Computed values

compound, symmetry, case, theory, remark, quadrupole coupling eQVzz/h of ⁶⁹Ga [MHz], net spin on the atom (in its Voronoi cell) [electrons]
wurtzite GaN, P63mc, "Mn on Ga's site next to interstitial N, charge +1, spin 2, about Cs symmetry, nucleus: Ga with 4 N at 1.90 to 2.01 Å, 3.44 Å from the atom with the most spin, mean of 2 alike", DD-PBE0 on HSE06 geometries, a state with opposed spins is lower; not HSE06's ground state, 51.3, 0.030
β-gallium sesquioxide, C2/m, "Ca–N defect pair (Ca_{Ga}–N_{O}), charge +3, spin 1/2, on the O site with 3 Ga at a mean 1.91 Å and the Ga site with 6 O at a mean 2.00 Å, about C1 symmetry, nucleus: Ga with 4 O at 1.77 to 2.02 Å, 2.6 Å from the atom with the most spin", DD-PBE0 on HSE06 geometries, -, 58.3, 0.012